Simulation summary

r²SCAN run on Zr2Co (Cmcm) finished: average QTAIM charge of Zr = 0.99 e, average QTAIM charge of Co = -1.99 e
r²SCAN run on Cu1 Pd3 Sc4 (P4/mmm) finished: formation enthalpy = -0.8 eV/atom
r2SCAN+rVV10 run on C18H22CuN4O8S2 (P-1) finished: conduction-band density-of-states effective mass = 3.9 m₀, N_C (300 K) = 1.9e+20 cm^-3, ΔE to next CB (same spin) = 0.56 eV, energy separation to the opposite-spin conduction band minimum = 0.00 eV, hole effective mass = 8.1 m₀, hole DOS mass m_dh = 7.2 m₀
r²SCAN run on V6PdSn (Pm-3), 119Sn Mössbauer spectrum finished: isomer shift at Sn nuclei (CaSnO3 or SnO2 standard) = 1.50 mm/s, electric quadrupole splitting at the tin nucleus = -0.12 mm/s, electric field gradient (EFG) V_zz at tin nuclei = 1.49 ×10²¹ V/m², η of the EFG at Sn = 0.00
r2SCAN+rVV10 run on C6H10NO5P (P-1) finished: energy above the convex hull = 145 meV per atom, cohesive energy = 4.71 eV/atom, mass density = 1.74 g cm⁻³
r2SCAN+rVV10 run on Mo1 S4 Ta1 (Pm) finished: second-order elastic constant C11 = 221 GPa, second-order elastic constant C12 = 53.7 GPa, second-order elastic constant C13 = 8.8 GPa, second-order elastic constant C22 = 225 GPa, second-order elastic constant C23 = 8.7 GPa, second-order elastic constant C33 = 51.2 GPa
r²SCAN run on NbNi4P16 (C2/c) finished: second-order elastic constant C11 = 271 GPa, second-order elastic constant C12 = 74.1 GPa, second-order elastic constant C13 = 69.0 GPa, second-order elastic constant C22 = 228 GPa, second-order elastic constant C23 = 71.4 GPa, second-order elastic constant C33 = 258 GPa
r2SCAN shifted to the HSE06 gap run on Ag2 Cr1 F8 (P-1) finished: refractive index extrapolated to infinite wavelength = 2.72, high-frequency relative permittivity = 7.39, refractive index at 589 nm = 4.77, optical birefringence (λ → ∞) = 1.366, birefringence at 589 nm = 3.506, lowest photon energy with direct absorption coefficient α_dir ≥ 1 μm⁻¹ = 1.94 eV
r2SCAN+rVV10 run on C6H4N3Cl (P-1) finished: electron occupation of the 2p subshell per carbon atom = 2.6, DOS-weighted average of E − E_VBM over occupied C 2p states = -5.60 eV, electron occupation of the 1s subshell per hydrogen atom = 0.7, DOS-weighted average of E − E_VBM over occupied H 1s states = -6.57 eV, electron occupation of the 2p subshell per nitrogen atom = 3.4, DOS-weighted average of E − E_VBM over occupied N 2p states = -4.72 eV
r²SCAN run on Cs5 Hg19 (I4/m) finished: CIE 1976 lightness = 69, colour parameter a* = 0.00, b* (CIELAB color) = -5, C* = 5
r²SCAN run on Al6 Hf2 Si1 (C2/m) finished: volume = 17 Å³/atom
r²SCAN run on Cl1 H2 O2 Pu1 (P2_1/m) finished: minimum oxygen–hydrogen bond distance d_min = 0.97 Å, minimum plutonium–oxygen bond distance d_min = 2.40 Å, minimum hydrogen–chlorine bond distance d_min = 2.54 Å